Calculated properties

With GGA-PBEsol, we obtain for ScInGa2O6 (P-3m1) a static dielectric constant κ of 17.9. Calculations on ordered InP0.6As0.4 (I-4m2, no. 119) with GGA-PBEsol yield a lowest zone-center optical phonon frequency (negative if imaginary) of 32.70 1/cm. Calculations on the (1 1 0) face of galena (PbS) (Fm-3m, no. 225) (slab thickness = 4.2 Å) with GGA-PBE yield an average nearest-neighbor distance ⟨dNN⟩ of 2.728 Å, a distance between the top and bottom atomic planes of the slab of 2.011 Å and a shortest interatomic distance d_min of 2.728 Å. With PBEsol+D3(BJ), we obtain for a neutral P vacancy (V(P)) (next to 3 Al and 1 In) in indium aluminum phosphide InAl2P3 (P3m1, no. 156) (24-atom host supercell) (remark: doubtful: the moment doesn't fit the electron count, so bands are partly filled on this k-mesh) a theoretical occupied-unoccupied gap of 0.000 eV.